DFT results

[r2SCAN meta-GGA] Ni₇Fe₅ (C2/m): enthalpy of formation = -0.05 eV atom⁻¹
[r²SCAN+rVV10] C₉H₆N₂S (P-1): atomic volume = 11.3 A^3/atom
[r2SCAN meta-GGA] Mg₂SrBa (Cm): Bader partial charge averaged over Ba sites = 0.81 e, Bader partial charge averaged over Sr sites = 1.10 e, Bader partial charge averaged over Mg sites = -0.95 e
[r²SCAN+rVV10] C₈H₈ClNO (Cc): ⟨V_Bader⟩(C) = 10.0 Å3, ⟨V_Bader⟩(H) = 6.0 Å3, ⟨V_Bader⟩(O) = 16.7 Å3, ⟨V_Bader⟩(N) = 13.2 Å3, ⟨V_Bader⟩(Cl) = 30.9 Å3
[r²SCAN+U+rVV10] RbFeCl4 (Pnma): splitting between the top valence band and the next same-spin band = 0.00 eV
[r²SCAN+rVV10] Ba3GaSb3 (Cmce): E above hull = 0.0 meV atom⁻¹, E_coh per atom = 3.71 eV atom⁻¹, density = 5.25 g cm⁻³, formation energy with SOC = -1.124 eV atom⁻¹ [experimental value: Ba3GaSb3 (orthorhombic, Pnma): density 5.28 g/cm³ (calculated from X-ray cell)]
[r2SCAN meta-GGA] LaGaAl (C2/m): V_zz(La) = 9.85 ×10²¹ V/m², η of the EFG at La = 0.31, magnitude of the La quadrupole coupling constant = 49.1 MHz, maximum lanthanum nuclear quadrupole resonance (NQR) frequency = 10.4 MHz, V_zz(Ga) = 4.36 ×10²¹ V/m², η of the EFG at Ga = 0.27
[r2SCAN meta-GGA] RbMgCl₃·6H₂O (C2/c): m_e* = 0.48 m₀
[HSE06 hybrid DFT] Rb3Sc2PaS6 (C2/m): calculated VBM–CBM gap = 0.00 eV
[r2SCAN meta-GGA] Sc2ZnAl2 (P4/mbm): number of electrons in occupied 3d states per Sc atom = 1.9, barycentre of the filled part of the Sc 3d band referenced to the Fermi energy = -1.24 eV, number of electrons in occupied 3d states per Zn atom = 9.9, barycentre of the filled part of the Zn 3d band referenced to the Fermi energy = -7.38 eV, number of electrons in occupied 3p states per Al atom = 2.7, barycentre of the filled part of the Al 3p band referenced to the Fermi energy = -2.51 eV
[r2SCAN meta-GGA] OsNbB (Pbam): DOS at the Fermi level = 0.33 per eV per atom
[r2SCAN meta-GGA] Zn₂Mg₃Y₂ (C2/m): Bader partial charge averaged over Y sites = 1.44 e, Bader partial charge averaged over Mg sites = 0.65 e, Bader partial charge averaged over Zn sites = -2.41 e
[r²SCAN+rVV10] C₁₉H₁₄FeNO₃Re (P-1): calculated VBM–CBM gap = 1.96 eV
[r²SCAN+U] NbNpO₄ (C2/c): nearest-neighbour Nb–O distance = 1.86 Å, nearest-neighbour Np–O distance = 2.42 Å
[r2SCAN meta-GGA] Ga₇Mn₂Mg₃ (C2/c): enthalpy of formation = -0.12 eV atom⁻¹
[r2SCAN meta-GGA] VTiCAs (P-3m1): ħω_p = 2.82 eV, rms electron group velocity at E_F = 3.88 ×10⁵ m/s, bulk resistivity × electron mean free path = 25.1 ×10⁻¹⁶ Ω m², ħω_p,min = 2.77 eV, maximum plasma frequency = 2.93 eV, resistivity–mean free path product along the best axis = 25.1 ×10⁻¹⁶ Ω m²
[r2SCAN meta-GGA] PuPaP₂ (R-3m): magnetization M = 1.23 Bohr magnetons per atom
[r2SCAN meta-GGA] PbSr₆O₈ (Fm-3m): V_zz(Sr) = 6.46 ×10²¹ V/m², η of the EFG at Sr = 0.71, magnitude of the Sr quadrupole coupling constant = 47.7 MHz, maximum strontium nuclear quadrupole resonance (NQR) frequency = 7.61 MHz, V_zz(Pb) = 0.00 ×10²¹ V/m²
[r2SCAN meta-GGA] OsRhMgO₆ (P4₂nm): electron eff. mass (ab plane) = 0.66 m₀
[r²SCAN+rVV10] PbSe₃ (P2₁/m): ⟨V_Bader⟩(Pb) = 26.1 Å3, ⟨V_Bader⟩(Se) = 30.7 Å3
[r²SCAN+U] MnInPaO6 (P312): enthalpy of formation = -2.63 eV atom⁻¹
[r2SCAN meta-GGA] Sr3LaPd8 (R3m): imaginary part of the interband dielectric function at 3 eV = 14, imaginary part of the interband dielectric function at 5 eV = 6.6
[r2SCAN meta-GGA] Mg3Zr12Ti (P4/mmm): ⟨V_Bader⟩(Mg) = 6.8 Å3, ⟨V_Bader⟩(Zr) = 26.6 Å3, ⟨V_Bader⟩(Ti) = 18.0 Å3
[r2SCAN meta-GGA] GaMn₆HfGe₅ (P6mm): number of electrons in occupied 5d states per Hf atom = 3.2, barycentre of the filled part of the Hf 5d band referenced to the Fermi energy = -2.68 eV, number of electrons in occupied 3d states per Mn atom = 5.9, barycentre of the filled part of the Mn 3d band referenced to the Fermi energy = -2.07 eV, number of electrons in occupied 4s states per Ga atom = 1.2, barycentre of the filled part of the Ga 4s band referenced to the Fermi energy = -6.37 eV
[r2SCAN meta-GGA] GaCoLa (Pnma): number of electrons in occupied 5d states per La atom = 2.5, barycentre of the filled part of the La 5d band referenced to the Fermi energy = -2.07 eV, number of electrons in occupied 4f states per La atom = 0.2, barycentre of the filled part of the La 4f band referenced to the Fermi energy = -1.32 eV, number of electrons in occupied 3d states per Co atom = 7.8, barycentre of the filled part of the Co 3d band referenced to the Fermi energy = -1.91 eV
[r²SCAN+rVV10] InSbS2 (R-3m) (remark: metallic, and in good metals electrons carry most of the heat): bulk/shear modulus ratio = 3.53, longitudinal sound velocity v_L = 4.27 km/s, transverse sound velocity = 1.94 km/s, mean sound velocity v_m = 2.18 km/s, Debye characteristic temperature = 223 K, κ_L,min = 0.54 W/(m K)
[r2SCAN meta-GGA] Zn₅PtLa₂ (Cmcm): DOS at the Fermi level = 0.55 per eV per atom
[r²SCAN+rVV10] Hg₃Cs₄Br₁₀ (I4/mmm): 5d-projected local density of states at the Fermi level per eV per mercury atom = 0.062, 4p-projected local density of states at the Fermi level per eV per bromine atom = 0.11
[r2SCAN meta-GGA] NpLaBa₂O₆ (P2₁/c): electron effective mass along b = 18 m₀, electron mass in a direction 18° away from the perpendicular to the b–c plane = 36 m₀
[r2SCAN meta-GGA] CoMnCaSi₂ (I-4m2): ε_1 at 633 nm = 5.3, Im(ε) at 633 nm = 16
[r2SCAN meta-GGA] W3Al (Cmmm): R at λ = 450 nm = 54 %, R at λ = 550 nm = 58 %, R at λ = 633 nm = 55 %, R at λ = 650 nm = 55 %
[r²SCAN+U] Cs2CuAuF8 (Immm): ⟨V_Bader⟩(Cs) = 32.9 Å3, ⟨V_Bader⟩(Cu) = 9.4 Å3, ⟨V_Bader⟩(Au) = 20.3 Å3, ⟨V_Bader⟩(F) = 14.7 Å3